- Ge3STe2 (P1), As substituting for S (site 2 of 2), 1 in 8: PBEsol cell length a 4.208 Å, lattice constant b 7.068 Å, cell parameter along the c axis 10.55 Å, mean dopant-site bond length (CN = 3) 2.580 Å, ΔV$_{atom}$/V$_{atom}$ -0.553 %
- ordered TaW$_{0.5}$Mo$_{0.5}$S$_4$ (P3m1, no. 156), neutral Mo on the Ta site (site 1 of 2), 48-atom cell: rev-vdW-DF2 DOS near E$_F$ (about ±0.4 eV) 0.308 states/eV per atom
- Ti$_2$ZrMoC$_4$(11-20) surface (R3m, no. 160), 6.2 Å film: r2SCAN+D3(BJ) DOS near E$_F$ (about ±0.2 eV) 0.383 states/eV per atom
- ZrTi$_5$ (P-62m, no. 189): LDA (remark: doubtful: it includes the strain energy of another functional's geometry) E$_f$ 0.06 eV per atom
- ZrPt2S2Se4 (P3m1), As substituting for S (next to 3 Pt), 25% As: r2SCAN+D3(BJ) DOS near E$_F$ (about ±0.4 eV) 0.216 states/eV per atom
- L21 TiNi$_2$Sn(1 1 0) surface, 8.5 Å film: HSE06 (remark: doubtful: it includes the strain energy of another functional's geometry) specific surface energy 1.74 J/m²
- ordered In$_2$S$_{0.5}$Se$_{0.5}$Te$_2$ (Cm, no. 8): rVV10 DOS near E$_F$ (about ±0.4 eV) 0.297 states/eV per atom
- Na$_3$Ca$_2$BiO$_6$ (Fddd, no. 70), neutral Ca interstitial, 24-atom cell, from the pure elements: PET-OMat-S (machine-learned potential) formation energy -2.02 eV
- IrRh6Co7 (P3m1): r2SCAN cell length a 2.637 Å, cell parameter along the c axis 29.22 Å
- ordered HfIrCoIn$_{0.5}$Ga$_{0.5}$ (P-4m2, no. 115), In-site Pb, 1 in 4: PBEsol DOS near E$_F$ (about ±0.4 eV) 0.476 states/eV per atom, spin polarization ratio near the Fermi energy 21.03 %, total spin moment per cell 9.002 μB, maximum site-projected spin moment 1.031 μB
- Pd$_5$Ni$_7$(1 0 0) surface (C2/m, no. 12), 17.5 Å film: PBEsol specific surface energy 1.97 J/m²
- Ta$_2$Nb$_5$MoAsP$_7$ (P1, no. 1), far pair: PBEsol pair interaction energy (negative = attractive) 0.000 eV
- Hf2S3Se (Pm), sheet, 1 layer: HSE06+D3 theoretical energy gap 1.73 eV
- Pd4SeS7 (P3m1): vdW-DF-C09 (remark: doubtful: it includes the strain energy of another functional's geometry) mixing enthalpy with respect to P-3m1 PdSe$_2$ and P-3m1 PdS$_2$ 3.008 meV/atom
- ordered CoGe$_{0.5}$Si$_{0.5}$ (R3, no. 146), Ge-site Zn (site 2 of 2), 1 in 8: r2SCAN+rVV10 (remark: doubtful: it includes the strain energy of another functional's geometry) substitution energy E$_{sub}$ -0.20 eV
- Cs2AgGaCl6 (Fm-3m), (110) surface, 10.8 Å film: PBEsol CBM depth below vacuum 4.86 eV
- Sr$_2$RuCoSi$_2$ (P-4m2, no. 115), neutral Sr vacancy, 24-atom cell: OFR2 DOS near E$_F$ (about ±0.4 eV) 0.542 states/eV per atom
- LaCu$_4$AsP$_2$ (P4/nmm, no. 129): vdW-DF-C09 DOS near E$_F$ (about ±0.4 eV) 0.184 states/eV per atom
- TaMo$_6$ (R-3, no. 148): vdW-DF2 theoretical energy gap 0.00 eV
- Sr2IrPdO6 (P-1), neutral Sr vacancy, 30-atom cell, from the pure elements: vdW-DF-cx (remark: doubtful: it includes the strain energy of another functional's geometry) formation energy 7.93 eV
- Al$_8$NP$_7$ (P-4m2, no. 115): DD-RSH-CAM theoretical widest DOS gap near the Fermi level E$_F$ 1.742 eV, theoretical energy gap between occupied and unoccupied states 1.742 eV
- MgZr$_3$N$_4$(1 0 0) surface (I4/mmm, no. 139), 11.3 Å film: r2SCAN specific surface energy 1.53 J/m²
- mitrofanovite Pt$_3$Te$_4$, Te-site S (site 1 of 2), 1 in 16: r2SCAN substitution energy E$_{sub}$ 0.29 eV
- Y$_2$MnSnO$_6$ (R3, no. 146), Y-site Bi (site 2 of 2), 1 in 8: PBEsol total spin moment per cell 20 μB, maximum site-projected spin moment 3.981 μB
- YIrSi(0 1 0) surface (Pnma, no. 62), 6.3 Å film: HSEsol electron work function 4.09 eV
- In$_2$GeSTe$_2$ (P3m1, no. 156), neutral Te on the S site, 24-atom cell, from the pure elements: PET-OMat-S (machine-learned potential) formation energy 0.27 eV
- Ti$_4$SnC$_2$Se (P-6m2, no. 187), neutral C vacancy, 32-atom cell: r2SCAN DOS near E$_F$ (about ±0.4 eV) 0.512 states/eV per atom
- Mg$_2$NiPdO$_6$ (R3, no. 146): LDA+U V/N 9.7 Å3/atom
- 3R-copper aluminum oxide, Cu-site Co, 1 in 16: HSE06 substitution energy E$_{sub}$ -0.16 eV
- La$_4$IrZn$_3$ (Fmmm, no. 69): r2SCAN theoretical energy gap 0.00 eV
- CaPbMo$_2$O$_8$ (I-4, no. 82): mBEEF electron band mass 2.01 m_e
- VRuCoGa (P4mm): PET-OMat-S (machine-learned potential) shear modulus (VRH average) 84.33 GPa, Young's modulus E in the Hill approximation 221.2 GPa, C$_{11}$ 282.6 GPa, C$_{12}$ 159.8 GPa, C$_{13}$ 149.0 GPa, C$_{33}$ 279.5 GPa